## TiV2Cr [P4/mmm]
r2SCAN+rVV10 results
E_f: 0.1 eV atom⁻¹

## Ge3Si8Sn5 [P1], neutral vacant Si site (Va_{Si}) (site 6 of 8), 32-atom cell, chemical potentials of the pure elements
PBEsol results
remark: doubtful: a label or description may not fit the structure that was computed
energy of formation: 1.3 eV

## Co2Fe3Mn(100) surface [Cmmm], 7.9 Å thick
HSEsol results
remark: doubtful: it includes the strain energy of another functional's geometry
surface energy γ: 2.2 J/m^2

## HfPd2Sn, (110)-oriented slab, ≈9-Å-thick layer
PBEsol results
calculated Eg: 0.0 eV

## Bi2O9Si3 [P63/m]
r²SCAN results
E_f: -2.5 eV atom⁻¹

## BaCu2Ge2Y [P-3m1], substitutional La on the Ba site (La_{Ba}), 1-in-4 replacement
BLYP results
density of electronic states g(E) within roughly 0.4 eV on either side of the Fermi level: 0.484 states/eV per atom

## Co3Si [P63/mmc], substitutional Cr on the Co site (Cr_{Co}), 1-in-18 replacement
mBEEF results
spin polarisation near the Fermi level: -39.24 %
net μ_spin per cell: 24.14 Bohr magnetons
maximum site-projected spin moment: 2.393 Bohr magnetons

## Ge3Rh5 [Pbam]
HSE06 results
remark: doubtful: it includes the strain energy of another functional's geometry
E_f: -0.7 eV atom⁻¹

## AsFr3(0001) surface [P63/mmc], 11.3 Å thick
r²SCAN results
remark: doubtful
work function Φ: 1.6 eV

## S6Ta2W [C2/m]
r2SCAN+D3(BJ) results
mass density: 7.187 g cm⁻³
mean distance to the closest neighbouring atom: 2.410 angstrom
a-axis length: 13.00 angstrom
length of lattice vector b: 3.352 angstrom
unit-cell parameter c: 8.356 angstrom
β angle of the conventional unit cell: 110.5 deg

## MgSrZn [P-6m2]
r²SCAN results
density of electronic states g(E) within roughly 0.4 eV on either side of the Fermi level: 0.707 states/eV per atom

## Hf8Si [I4/mmm], substitutional Zr on the Hf site (Zr_{Hf}) (next to 10 Hf and 2 Si), 1-in-24 replacement
r2SCAN+SOC results
remark: doubtful: it includes the strain energy of another functional's geometry
energy of substitution: -0.1 eV

## argyrodite ClLi6O5P, neutral vacant Li site (Va_{Li}), 52-atom cell, chemical potentials of the pure elements
SevenNet-0 (machine-learned potential) results
energy of formation: 3.8 eV

## ZrWMo2S8 [P3m1], Bi substituting for Zr, 1 in 4
rVV10 results
energy of substitution: 5.3 eV

## Ge2Lu2O7 [C2/m]
vdW-DF2 results
remark: doubtful: it includes the strain energy of another functional's geometry
E_f: -2.6 eV atom⁻¹

## CNb2Ti(10-10) surface [P63/mmc], 8.0 Å thick
HSE06 results
density of electronic states g(E) within roughly 0.2 eV on either side of the Fermi level: 0.647 states/eV per atom

## MgNi4Sc [F-43m], neutral vacant Ni site (Va_{Ni}), 24-atom cell, chemical potentials of the pure elements
optB86b-vdW results
remark: doubtful: it includes the strain energy of another functional's geometry
energy of formation: 1.9 eV

## LuO6ScY2(001) surface [P21/c], 8.6 Å thick
HSE06 results
IP: 6.4 eV

## Pb3Se2Te(11-20) surface [P-3m1], 4.4 Å thick
HSE06 results
calculated Eg: 2.1 eV

## TaPd9Ga2 [P4/mmm], Al substituting for Ga, 1 in 8
SevenNet-l3i5 (machine-learned potential) results
energy of substitution: -0.6 eV

## Al3In2N8Sc3 [P3m1], neutral vacant N site (Va_{N}) (next to 3 Al and 1 In), 48-atom supercell
r²SCAN results
net μ_spin per cell: 0.999 Bohr magnetons
maximum site-projected spin moment: 0.049 Bohr magnetons

## AgAlLa4Zn2(10-10) surface [R-3m], 7.6 Å thick
mBEEF results
work function Φ: 3.0 eV

## PtSe2Te2Zr [P3m1]
r²SCAN results
density of electronic states g(E) within roughly 0.4 eV on either side of the Fermi level: 0.301 states/eV per atom

## C3Hf2Ta2 [P-1], neutral Hf self-interstitial (Hf_{i}), 35-atom supercell
r²SCAN results
maximum host-atom displacement: 0.482 angstrom

## Au4BaPd2 [I4/mmm], neutral antisite Au on the Ba sublattice (Au_{Ba}), 28-atom cell, chemical potentials of the pure elements
r²SCAN results
remark: doubtful: two programs disagree under PBEsol
energy of formation: 3.6 eV

## ZnSnSiO5 [Amm2], neutral Zn vacancy (2-fold site), 48-atom cell
r²SCAN results
net μ_spin per cell: 2.001 Bohr magnetons
maximum site-projected spin moment: 0.273 Bohr magnetons

## Cd2F5K(100) surface [Immm], 3.5 Å thick
PBEsol results
IP: 6.9 eV

## GeTaY [P4/nmm]
r2SCAN+SOC results
E_f: -0.7 eV atom⁻¹

## delta-AuSn [P63/mmc], substitutional Ti on the Sn site (Ti_{Sn}), 1-in-16 replacement
r²SCAN results
density of electronic states g(E) within roughly 0.4 eV on either side of the Fermi level: 0.383 states/eV per atom
spin polarisation near the Fermi level: 13.31 %
net μ_spin per cell: 1.642 Bohr magnetons
maximum site-projected spin moment: 1.191 Bohr magnetons

## Co4IrRu2(11-20) surface [R3m], 5.2 Å thick
PBEsol results
work function Φ: 4.6 eV

## IrCuAl2 [Cmme], Cd substituting for Ir, 1 in 8
r²SCAN results
a-axis length: 5.167 angstrom
length of lattice vector b: 8.007 angstrom
unit-cell parameter c: 5.264 angstrom
average nearest-neighbor distance at the 14-coordinate dopant site: 2.849 angstrom
change in cell volume per atom: 2.411 %

## Al5S6 [C2/m]
r²SCAN results
V/N: 17 Å3/atom